rhombohedral Ca3Ni8In (R3m, #160) was studied in r²SCAN, where its volume equals 15 Å³ per atom.
tetragonal LaRh2GeSi (I4mm, #107) was studied in r²SCAN, where its states at the Fermi level per eV per atom of its element (La 5d) equals 0.72, its states at the Fermi level per eV per atom of its element (La 4f) equals 0.080, its states at the Fermi level per eV per atom of its element (Rh 4d) equals 0.45, its states at the Fermi level per eV per atom of its element (Ge 4s) equals 0.023, its states at the Fermi level per eV per atom of its element (Ge 4p) equals 0.32 and its states at the Fermi level per eV per atom of its element (Si 3p) equals 0.22.